First-principles data

Within MACE-MPA-0 (machine-learned potential), monoclinic GaInAl₂N₄ (P2/m) (remark: without LO-TO splitting) is found to have a maximum zone-center phonon frequency (no LO-TO splitting) of 680 cm^-1.